Calculated properties

* reaction Ru(acac)(CO)* → Ru(acac)* + CO* on Al-terminated RuAl(100), acac: acetylacetonate: harmonic transition-state theory on optB88-vdW//rev-vdW-DF2 (remark: the same calculation in rev-vdW-DF2 missed its lab check on barriers; the saddle has no imaginary mode on a rigid slab; the barrier may be too low, as DFT didn't follow the whole path) decadic logarithm of the forward rate coefficient in s⁻¹ at 200 °C -12.6, decadic logarithm of the forward rate coefficient in s⁻¹ at 300 °C -8.2, decadic logarithm of the forward rate coefficient in s⁻¹ at 400 °C -5.2, log10 of the backward rate constant in site⁻¹ s⁻¹ at 300 °C and unit coverages 2.2
* the reaction cyclo[C(CCH2)CHCH(O)CHCH]* → cyclo[C(CCH)CHCH(O)CHCH]* + H* on Ru(10-11): harmonic transition-state theory on RPBE//rev-vdW-DF2 decadic logarithm of the forward rate coefficient in s⁻¹ at 200 °C 9.7, decadic logarithm of the forward rate coefficient in s⁻¹ at 300 °C 10.3, decadic logarithm of the forward rate coefficient in s⁻¹ at 400 °C 10.8, log10 of the backward rate constant in site⁻¹ s⁻¹ at 300 °C and unit coverages 6.8
* the reaction Al(CH3)3Cl* + WCl4* → Al(CH3)2Cl* + W(CH3)Cl4* on W(110): harmonic transition-state theory on RPBE//rev-vdW-DF2 (remark: a bond is so stretched that an adsorbate may be little more than its pieces; the barrier may be far too high, as the path may not begin at the reactant's lowest pose; the path may not begin at the reactant's pose; only an estimate, as no saddle converged) log10(kf/s⁻¹) at 200 °C, per site at unit coverages -2.9, log10(kf/s⁻¹) at 300 °C, per site at unit coverages 0.1, log10(kf/s⁻¹) at 400 °C, per site at unit coverages 2.2
* MoNF5* dissociation to MoNF4* and F* on the Mo/N termination of β-Mo2N(001): harmonic transition-state theory on RPBE//rev-vdW-DF2 decadic logarithm of the forward rate coefficient in s⁻¹ at 200 °C 7.4, decadic logarithm of the forward rate coefficient in s⁻¹ at 300 °C 8.4, decadic logarithm of the forward rate coefficient in s⁻¹ at 400 °C 9.1, log10 of the backward rate constant in site⁻¹ s⁻¹ at 300 °C and unit coverages -7.6
* dissociation of adsorbed SiCl3 into adsorbed SiCl2 and Cl on Ni/Si-terminated NiSi(010) (b < a < c setting): harmonic transition-state theory on r2SCAN+rVV10//rev-vdW-DF2 (remark: the same calculation in rev-vdW-DF2 missed its lab check on barriers) decadic logarithm of the forward rate coefficient in s⁻¹ at 200 °C 10.9, decadic logarithm of the forward rate coefficient in s⁻¹ at 300 °C 11.1, decadic logarithm of the forward rate coefficient in s⁻¹ at 400 °C 11.2, log10 of the backward rate constant in site⁻¹ s⁻¹ at 300 °C and unit coverages 3.4
* the reaction H2O* + O* → 2 OH* on Al-terminated Al3Ti(110): harmonic transition-state theory on optB88-vdW//rev-vdW-DF2 (remark: the same calculation in rev-vdW-DF2 missed its lab check on barriers) log10(kf/s⁻¹) at 200 °C, per site at unit coverages 11.1, log10(kf/s⁻¹) at 300 °C, per site at unit coverages 11.2, log10(kf/s⁻¹) at 400 °C, per site at unit coverages 11.3, log10 of the backward rate constant in site⁻¹ s⁻¹ at 300 °C and unit coverages 10.3
* conversion of adsorbed Al(CH3)2Cl and adsorbed RhCl(PF3)2 into adsorbed Al(CH3)2Cl2 and adsorbed Rh(PF3)2 on Al/Rh-terminated RhAl(110): harmonic transition-state theory on RPBE//rev-vdW-DF2 (remark: only an estimate, as no saddle converged; further bonds break past the saddle) log10(kf/s⁻¹) at 200 °C, per site at unit coverages -3.8, log10(kf/s⁻¹) at 300 °C, per site at unit coverages -0.8, log10(kf/s⁻¹) at 400 °C, per site at unit coverages 1.2, log10 of the backward rate constant in site⁻¹ s⁻¹ at 300 °C and unit coverages -7.6
* *CH3CCHCCH → *CH2CCHCCH + *H on the Co/Si-terminated CoSi(100) facet: harmonic transition-state theory on rev-vdW-DF2 (remark: this method missed its lab check on barriers) decadic logarithm of the forward rate coefficient in s⁻¹ at 200 °C 4.4, decadic logarithm of the forward rate coefficient in s⁻¹ at 300 °C 5.9, decadic logarithm of the forward rate coefficient in s⁻¹ at 400 °C 6.9, log10 of the backward rate constant in site⁻¹ s⁻¹ at 300 °C and unit coverages 10.0
* the reaction Al(acac)(CH3)* → Al(CH3)* + acac* on Ni(111), acac: acetylacetonate: harmonic transition-state theory on optB88-vdW//rev-vdW-DF2 (remark: the same calculation in rev-vdW-DF2 missed its lab check on barriers) decadic logarithm of the forward rate coefficient in s⁻¹ at 200 °C 0.9, decadic logarithm of the forward rate coefficient in s⁻¹ at 300 °C 3.0, decadic logarithm of the forward rate coefficient in s⁻¹ at 400 °C 4.6, log10 of the backward rate constant in site⁻¹ s⁻¹ at 300 °C and unit coverages 11.2
* BH3* + F* -> BH2* + HF* on Ir (211): harmonic transition-state theory on rev-vdW-DF2 (remark: this method missed its lab check on barriers; an earlier saddle may be higher) log10(kf/s⁻¹) at 200 °C, per site at unit coverages 7.0, log10(kf/s⁻¹) at 300 °C, per site at unit coverages 8.2, log10(kf/s⁻¹) at 400 °C, per site at unit coverages 9.0, log10 of the backward rate constant in site⁻¹ s⁻¹ at 300 °C and unit coverages 7.8
* the reaction SiHCl2* → SiCl2* + H* on Ru/Si-terminated CsCl-type RuSi(110): harmonic transition-state theory on r2SCAN+rVV10//rev-vdW-DF2 (remark: the same calculation in rev-vdW-DF2 missed its lab check on barriers) decadic logarithm of the forward rate coefficient in s⁻¹ at 200 °C 8.3, decadic logarithm of the forward rate coefficient in s⁻¹ at 300 °C 9.2, decadic logarithm of the forward rate coefficient in s⁻¹ at 400 °C 9.9, log10 of the backward rate constant in site⁻¹ s⁻¹ at 300 °C and unit coverages 10.3
* reaction Ni(cyclo[C(CHCH3)CHCHCHCH])(EtCp)* → Ni(EtCp)* + cyclo[C(CHCH3)CHCHCHCH]* on Ni-terminated δ-Ni2Si(100) (axes b < a < c): harmonic transition-state theory on RPBE//rev-vdW-DF2 (remark: the saddle has no imaginary mode on a rigid slab; the barrier may be too low, as DFT didn't follow the whole path) decadic logarithm of the forward rate coefficient in s⁻¹ at 200 °C 5.6, decadic logarithm of the forward rate coefficient in s⁻¹ at 300 °C 6.8, decadic logarithm of the forward rate coefficient in s⁻¹ at 400 °C 7.7, log10 of the backward rate constant in site⁻¹ s⁻¹ at 300 °C and unit coverages 2.7
* *Hf(NH)I4 → *Hf(NH)I3 + *I on the Hf/N-terminated HfN(100) facet: harmonic transition-state theory on rev-vdW-DF2 (remark: this method missed its lab check on barriers; the program warned about an electronic state) decadic logarithm of the forward rate coefficient in s⁻¹ at 200 °C 9.0, decadic logarithm of the forward rate coefficient in s⁻¹ at 300 °C 9.6, decadic logarithm of the forward rate coefficient in s⁻¹ at 400 °C 10.0, log10 of the backward rate constant in site⁻¹ s⁻¹ at 300 °C and unit coverages 1.3
* CH2CNHCH2(a) → CH2CNHCH(a) + H(a) on the Co(0001) facet: harmonic transition-state theory on RPBE//rev-vdW-DF2 decadic logarithm of the forward rate coefficient in s⁻¹ at 200 °C 9.3, decadic logarithm of the forward rate coefficient in s⁻¹ at 300 °C 10.0, decadic logarithm of the forward rate coefficient in s⁻¹ at 400 °C 10.5, log10 of the backward rate constant in site⁻¹ s⁻¹ at 300 °C and unit coverages 8.6
* CH3CHCH2(a) → CH2CHCH2(a) + H(a) on the Mo(110) facet: harmonic transition-state theory on rev-vdW-DF2 (remark: this method missed its lab check on barriers) decadic logarithm of the forward rate coefficient in s⁻¹ at 200 °C 10.7, decadic logarithm of the forward rate coefficient in s⁻¹ at 300 °C 11.0, decadic logarithm of the forward rate coefficient in s⁻¹ at 400 °C 11.3, log10 of the backward rate constant in site⁻¹ s⁻¹ at 300 °C and unit coverages 4.4, log₁₀ of the surface reaction probability per collision from the gas phase at 300 °C 0.0
* I atom transfer from adsorbed SiBrI to the Si-terminated Mo3Si(110) surface, leaving SiBr*: harmonic transition-state theory on rev-vdW-DF2 (remark: this method missed its lab check on barriers) decadic logarithm of the forward rate coefficient in s⁻¹ at 200 °C 11.3, decadic logarithm of the forward rate coefficient in s⁻¹ at 300 °C 11.6, decadic logarithm of the forward rate coefficient in s⁻¹ at 400 °C 11.8, log10 of the backward rate constant in site⁻¹ s⁻¹ at 300 °C and unit coverages 10.2
* F loss from SiCl3F* to give SiCl3* and F* on the Si-terminated (10-11) facet of hexagonal-phase MoSi2: harmonic transition-state theory on optB88-vdW//rev-vdW-DF2 (remark: the same calculation in rev-vdW-DF2 missed its lab check on barriers) decadic logarithm of the forward rate coefficient in s⁻¹ at 200 °C 1.0, decadic logarithm of the forward rate coefficient in s⁻¹ at 300 °C 3.0, decadic logarithm of the forward rate coefficient in s⁻¹ at 400 °C 4.4, log10 of the backward rate constant in site⁻¹ s⁻¹ at 300 °C and unit coverages 1.1, log₁₀ of the surface reaction probability per collision from the gas phase at 300 °C -8.9
* the reaction Rh(EtCp)(cod)* → Rh(cod)* + (EtCp)* on Rh(111), cod: 1,5-cyclooctadiene: harmonic transition-state theory on r2SCAN+rVV10//rev-vdW-DF2 (remark: the same calculation in rev-vdW-DF2 missed its lab check on barriers; the path may rise further; only an estimate, as no saddle converged; the slab's lower magnetic state isn't used) decadic logarithm of the forward rate coefficient in s⁻¹ at 200 °C 5.7, decadic logarithm of the forward rate coefficient in s⁻¹ at 300 °C 6.9, decadic logarithm of the forward rate coefficient in s⁻¹ at 400 °C 7.7, log10 of the backward rate constant in site⁻¹ s⁻¹ at 300 °C and unit coverages -13.4, log₁₀ of the surface reaction probability per collision from the gas phase at 300 °C 0.0
* scission of surface-bound Si2 to 2 surface-bound Si atoms on the Al/Co termination of CoAl(110): harmonic transition-state theory on rev-vdW-DF2 (remark: this method missed its lab check on barriers) decadic logarithm of the forward rate coefficient in s⁻¹ at 200 °C 7.7, decadic logarithm of the forward rate coefficient in s⁻¹ at 300 °C 8.6, decadic logarithm of the forward rate coefficient in s⁻¹ at 400 °C 9.2, log10 of the backward rate constant in site⁻¹ s⁻¹ at 300 °C and unit coverages 7.4
* reaction Al(C2H5)3* → Al(C2H5)2* + C2H5* on Al/Ni-terminated NiAl(110) precovered with 2.1 CH2CHCH2 per nm², simulation cell of 0.94 nm² in the surface plane: harmonic transition-state theory on r2SCAN+rVV10//rev-vdW-DF2 (remark: the same calculation in rev-vdW-DF2 missed its lab check on clean surfaces' barriers; only an estimate, as no saddle converged; may be too fast, as any rise to the separated fragments isn't counted) decadic logarithm of the forward rate coefficient in s⁻¹ at 200 °C 8.8, decadic logarithm of the forward rate coefficient in s⁻¹ at 300 °C 9.3, decadic logarithm of the forward rate coefficient in s⁻¹ at 400 °C 9.6, log10 of the reactive sticking coefficient at 300 °C, neglecting site blocking by the layer -0.1
* CH3CC(a) → CH2CC(a) + H(a) on the Cu(111) facet: harmonic transition-state theory on r2SCAN+rVV10//rev-vdW-DF2 (remark: the same calculation in rev-vdW-DF2 missed its lab check on barriers) decadic logarithm of the forward rate coefficient in s⁻¹ at 200 °C 0.4, decadic logarithm of the forward rate coefficient in s⁻¹ at 300 °C 2.4, decadic logarithm of the forward rate coefficient in s⁻¹ at 400 °C 3.9, log10 of the backward rate constant in site⁻¹ s⁻¹ at 300 °C and unit coverages 6.7
* reaction Nb(N(CH3)2)2* → Nb(N(CH3)2)* + N(CH3)2* on Si-terminated NbSi2(10-12): harmonic transition-state theory on r2SCAN+rVV10//rev-vdW-DF2 (remark: the same calculation in rev-vdW-DF2 missed its lab check on barriers) decadic logarithm of the forward rate coefficient in s⁻¹ at 200 °C 7.7, decadic logarithm of the forward rate coefficient in s⁻¹ at 300 °C 8.9, decadic logarithm of the forward rate coefficient in s⁻¹ at 400 °C 9.7, log10 of the backward rate constant in site⁻¹ s⁻¹ at 300 °C and unit coverages 5.7
* cyclo[C(CH2CH3)(SiH2)CHCHCHCH]* -> cyclo[C(CH2CH3)(SiH)CHCHCHCH]* + H* on Si-terminated NiSi2(111): harmonic transition-state theory on r2SCAN+rVV10//rev-vdW-DF2 (remark: the same calculation in rev-vdW-DF2 missed its lab check on barriers) decadic logarithm of the forward rate coefficient in s⁻¹ at 200 °C 8.6, decadic logarithm of the forward rate coefficient in s⁻¹ at 300 °C 9.4, decadic logarithm of the forward rate coefficient in s⁻¹ at 400 °C 10.0, log10 of the backward rate constant in site⁻¹ s⁻¹ at 300 °C and unit coverages 5.6
* the reaction Al(C2H5)3* → Al(C2H5)2* + C2H5* on Al/Sc-terminated Al3Sc(111) precovered with 16.4 Al per nm², 1.16 nm² cell: harmonic transition-state theory on RPBE//rev-vdW-DF2 (remark: the surface itself rearranges; an adsorbed state may be short-lived; may be too fast, as any rise to the separated fragments isn't counted) decadic logarithm of the forward rate coefficient in s⁻¹ at 200 °C 10.0, decadic logarithm of the forward rate coefficient in s⁻¹ at 300 °C 10.5, decadic logarithm of the forward rate coefficient in s⁻¹ at 400 °C 10.8
* H atom transfer from adsorbed SiHI to the Si-terminated CoSi2(111) surface, leaving SiI*: harmonic transition-state theory on optB88-vdW//rev-vdW-DF2 (remark: the same calculation in rev-vdW-DF2 missed its lab check on barriers) decadic logarithm of the forward rate coefficient in s⁻¹ at 200 °C 5.8, decadic logarithm of the forward rate coefficient in s⁻¹ at 300 °C 7.1, decadic logarithm of the forward rate coefficient in s⁻¹ at 400 °C 8.1, log10 of the backward rate constant in site⁻¹ s⁻¹ at 300 °C and unit coverages 7.3
* the reaction CH3NH* → CH3* + NH* on Si-terminated C54-TiSi2(111): harmonic transition-state theory on optB88-vdW//rev-vdW-DF2 (remark: the same calculation in rev-vdW-DF2 missed its lab check on barriers) decadic logarithm of the forward rate coefficient in s⁻¹ at 200 °C -4.6, decadic logarithm of the forward rate coefficient in s⁻¹ at 300 °C -1.4, decadic logarithm of the forward rate coefficient in s⁻¹ at 400 °C 0.9
* the reaction C2H6* → C2H5* + H* on Si-terminated MnP-type RhSi(011) (axes b < a < c): harmonic transition-state theory on optB88-vdW//rev-vdW-DF2 (remark: the same calculation in rev-vdW-DF2 missed its lab check on barriers) decadic logarithm of the forward rate coefficient in s⁻¹ at 200 °C -0.5, decadic logarithm of the forward rate coefficient in s⁻¹ at 300 °C 1.6, decadic logarithm of the forward rate coefficient in s⁻¹ at 400 °C 3.0, log10 of the backward rate constant in site⁻¹ s⁻¹ at 300 °C and unit coverages -0.1, log₁₀ of the surface reaction probability per collision from the gas phase at 300 °C -9.8
* surface reaction CH2CHCH* → CH2CHC* + H* on the Si-terminated PtSi(011) surface (axes b < a < c): harmonic transition-state theory on optB88-vdW//rev-vdW-DF2 (remark: the same calculation in rev-vdW-DF2 missed its lab check on barriers) decadic logarithm of the forward rate coefficient in s⁻¹ at 200 °C -10.1, decadic logarithm of the forward rate coefficient in s⁻¹ at 300 °C -6.1, decadic logarithm of the forward rate coefficient in s⁻¹ at 400 °C -3.3, log10 of the backward rate constant in site⁻¹ s⁻¹ at 300 °C and unit coverages 3.2
* H atom transfer from adsorbed CH2OH to the Al-terminated Al3Ta(110) surface, leaving HCHO*: harmonic transition-state theory on optB88-vdW//rev-vdW-DF2 (remark: the same calculation in rev-vdW-DF2 missed its lab check on barriers) decadic logarithm of the forward rate coefficient in s⁻¹ at 200 °C 7.5, decadic logarithm of the forward rate coefficient in s⁻¹ at 300 °C 8.4, decadic logarithm of the forward rate coefficient in s⁻¹ at 400 °C 9.0
* reaction Al(C2H5)2(EtCp)* → Al(C2H5)(EtCp)* + C2H5* on Al/Ir-terminated IrAl(110): harmonic transition-state theory on RPBE//rev-vdW-DF2 decadic logarithm of the forward rate coefficient in s⁻¹ at 200 °C 9.0, decadic logarithm of the forward rate coefficient in s⁻¹ at 300 °C 9.8, decadic logarithm of the forward rate coefficient in s⁻¹ at 400 °C 10.4, log10 of the backward rate constant in site⁻¹ s⁻¹ at 300 °C and unit coverages 4.8, log₁₀ of the surface reaction probability per collision from the gas phase at 300 °C -3.8
* surface reaction SiH3SiH2(a) → SiH3(a) + SiH2(a) on (Sc,Si)-terminated ScSi(010) in the c < a < b axis convention: harmonic transition-state theory on rev-vdW-DF2 (remark: this method missed its lab check on barriers) decadic logarithm of the forward rate coefficient in s⁻¹ at 200 °C 6.1, decadic logarithm of the forward rate coefficient in s⁻¹ at 300 °C 7.2, decadic logarithm of the forward rate coefficient in s⁻¹ at 400 °C 7.9
* the reaction SiBr2N(CH3)2* → N(CH3)2* + SiBr2* on Si-terminated tetragonal WSi2(112): harmonic transition-state theory on RPBE//rev-vdW-DF2 decadic logarithm of the forward rate coefficient in s⁻¹ at 200 °C 12.3, decadic logarithm of the forward rate coefficient in s⁻¹ at 300 °C 12.5, decadic logarithm of the forward rate coefficient in s⁻¹ at 400 °C 12.6, log10 of the backward rate constant in site⁻¹ s⁻¹ at 300 °C and unit coverages 7.7